Formula, Symmetry, System, Method, Remark, Result
ordered InP0.5As0.5, R3m, +1% isotropic strain within the (0001) plane, r2SCAN meta-GGA, without LO-TO splitting, highest Γ-point phonon frequency 322 1/cm
Ca6Se5, C2/m, -, MACE-MPA-0+D3(BJ) (machine-learned potential), -, Hill-averaged shear modulus GH 29.54 GPa; E_VRH 72.98 GPa; highest Γ-point phonon frequency of the simulation cell 212.0 1/cm; Poisson's ratio (Voigt–Reuss–Hill average) 0.235; aggregate compressional wave velocity VP 4.905 km/s; polycrystalline transverse sound velocity 2.886 km/s
PtMnSe4, P2/m, -, r2SCAN meta-GGA, not the ground state; doubtful: it includes the strain energy of another functional's geometry, formation enthalpy -0.5 eV/atom
Ba2ZnCdSn2, C2/m, -, MACE-MPA-0 (machine-learned potential), -, formation enthalpy -0.5 eV/atom
LaPtSn2Si, I4mm, -, DFT (PBEsol), -, minimum optical phonon frequency ω_min at the Γ point (imaginary modes negative) 69.50 1/cm
CsKS, R-3m, -, PET-OMAD-S (machine-learned potential), -, incompressibility 17 GPa
YTiNbIr2, I-4m2, -, r2SCAN meta-GGA, -, intrinsic resistivity at 300 K 26 micro-ohm cm
Co3Al, Fm-3m, -, PBEsol+DMFT, -, maximum long-time d-shell magnetic moment in the paramagnetic phase 1.584 μ_B; largest instantaneous d-electron local moment 1.865 μ_B; effective mass enhancement 5.106
TiWB, Cmcm, -, r2SCAN meta-GGA, -, formation enthalpy -0.6 eV/atom
Rb2TiCl4Br2, I4/mmm, +0.8% isotropic strain within the (001) plane, DFT (PBEsol), -, minimum optical phonon frequency ω_min at the Γ point (imaginary modes negative) 20.75 1/cm
Mg2Zn3S4Se, I-4m2, -, DFT (PBEsol), -, second-order elastic constant C33 90.70 GPa; second-order elastic constant C44 29.36 GPa; Poisson's ratio (Voigt–Reuss–Hill average) 0.339; aggregate compressional wave velocity VP 5.274 km/s; polycrystalline transverse sound velocity 2.605 km/s; Debye temperature from elastic constants 315.1 K
HfZrCu, P4/mmm, -, PET-OMat-S (machine-learned potential), -, formation enthalpy -0.1 eV/atom
Sr2SnTe3, C2/m, -, r2SCAN meta-GGA, -, calculated band gap 1.7 eV
Ac4Se3STe2, Cm, "+1% uniaxial strain along [010], other dimensions held", r2SCAN meta-GGA, -, E(ε) − E(0) 0.796 meV/atom; applied uniaxial stress (σ > 0 for tension) 0.722 GPa
La4Cu2LiZnSi4, Imm2, -, BEEF-vdW, -, mean atomic volume 22 Å³ per atom
SrNb2Si2C, P4/mmm, -, LAK, -, calculated band gap 0.0 eV